With r2SCAN+U, we obtain for Ba3Fe2HfO9 (space group #164) a ħω_p of 1.30 eV, a root-mean-square Fermi velocity of 3.06 ×10⁵ m/s, a ρ0λ product of 98.5 ×10⁻¹⁶ Ω m², a minimum plasma frequency of 1.23 eV, a maximum plasma energy ħω_p of 1.34 eV and a ρλ product along the best axis of 93.8 ×10⁻¹⁶ Ω m².
Calculations on Ca8Al2Si (space group #71) with DFT-r2SCAN yield a ħω_p of 1.70 eV, a root-mean-square Fermi velocity of 3.19 ×10⁵ m/s, a ρ0λ product of 57.3 ×10⁻¹⁶ Ω m², a minimum plasma frequency of 1.39 eV, a maximum plasma energy ħω_p of 1.90 eV and a ρλ product along the best axis of 45.8 ×10⁻¹⁶ Ω m².
With DFT-r2SCAN, we obtain for BaPdAuGa2 (space group #129) a ħω_p of 4.31 eV, a root-mean-square Fermi velocity of 5.17 ×10⁵ m/s, a ρ0λ product of 14.9 ×10⁻¹⁶ Ω m², a minimum plasma frequency of 3.25 eV, a maximum plasma energy ħω_p of 4.75 eV and a ρλ product along the best axis of 12.1 ×10⁻¹⁶ Ω m².
With DFT-r2SCAN, we obtain for CuNi2Co3S8 (space group #160) a ħω_p of 2.25 eV, a root-mean-square Fermi velocity of 2.33 ×10⁵ m/s, a ρ0λ product of 24.5 ×10⁻¹⁶ Ω m², a minimum plasma frequency of 1.99 eV, a maximum plasma energy ħω_p of 2.36 eV and a ρλ product along the best axis of 21.6 ×10⁻¹⁶ Ω m².
With DFT-r2SCAN, we obtain for YbOsO3 (space group Cmcm) a ħω_p of 1.28 eV, a root-mean-square Fermi velocity of 0.76 ×10⁵ m/s, a ρ0λ product of 32.7 ×10⁻¹⁶ Ω m², a minimum plasma frequency of 0.26 eV, a maximum plasma energy ħω_p of 1.76 eV and a ρλ product along the best axis of 20.9 ×10⁻¹⁶ Ω m².
With r2SCAN+rVV10, we obtain for La7GeBi2N2 (space group #139) a ħω_p of 3.14 eV, a root-mean-square Fermi velocity of 3.70 ×10⁵ m/s, a ρ0λ product of 19.9 ×10⁻¹⁶ Ω m², a minimum plasma frequency of 1.48 eV, a maximum plasma energy ħω_p of 3.70 eV and a ρλ product along the best axis of 14.6 ×10⁻¹⁶ Ω m².
Calculations on Ta3Mo (space group #71) with DFT-r2SCAN yield a ħω_p of 6.44 eV, a root-mean-square Fermi velocity of 5.63 ×10⁵ m/s, a ρ0λ product of 7.14 ×10⁻¹⁶ Ω m², a minimum plasma frequency of 5.09 eV, a maximum plasma energy ħω_p of 7.66 eV and a ρλ product along the best axis of 5.01 ×10⁻¹⁶ Ω m².
Calculations on Hf2ZrNiPd3As4 (space group #6) with DFT-r2SCAN yield a ħω_p of 1.06 eV, a root-mean-square Fermi velocity of 3.02 ×10⁵ m/s, a ρ0λ product of 138 ×10⁻¹⁶ Ω m², a minimum plasma frequency of 0.88 eV, a maximum plasma energy ħω_p of 1.16 eV and a ρλ product along the best axis of 106 ×10⁻¹⁶ Ω m².
Calculations on V12FeSn3 (space group #47) with DFT-r2SCAN yield a ħω_p of 2.32 eV, a root-mean-square Fermi velocity of 1.72 ×10⁵ m/s, a ρ0λ product of 17.6 ×10⁻¹⁶ Ω m², a minimum plasma frequency of 2.03 eV, a maximum plasma energy ħω_p of 2.47 eV and a ρλ product along the best axis of 15.9 ×10⁻¹⁶ Ω m².
Calculations on ScMgTi (space group #129) with DFT-r2SCAN yield a ħω_p of 2.26 eV, a root-mean-square Fermi velocity of 2.43 ×10⁵ m/s, a ρ0λ product of 28.4 ×10⁻¹⁶ Ω m², a minimum plasma frequency of 1.73 eV, a maximum plasma energy ħω_p of 2.49 eV and a ρλ product along the best axis of 24.7 ×10⁻¹⁶ Ω m².
With DFT-r2SCAN, we obtain for HfZr2Ni4As4 (space group Pm) a ħω_p of 1.12 eV, a root-mean-square Fermi velocity of 2.17 ×10⁵ m/s, a ρ0λ product of 91.6 ×10⁻¹⁶ Ω m², a minimum plasma frequency of 0.86 eV, a maximum plasma energy ħω_p of 1.29 eV and a ρλ product along the best axis of 69.5 ×10⁻¹⁶ Ω m².
Calculations on Sc9Zr4Al11 (space group #65) with DFT-r2SCAN yield a ħω_p of 2.06 eV, a root-mean-square Fermi velocity of 2.40 ×10⁵ m/s, a ρ0λ product of 30.7 ×10⁻¹⁶ Ω m², a minimum plasma frequency of 1.59 eV, a maximum plasma energy ħω_p of 2.49 eV and a ρλ product along the best axis of 23.1 ×10⁻¹⁶ Ω m².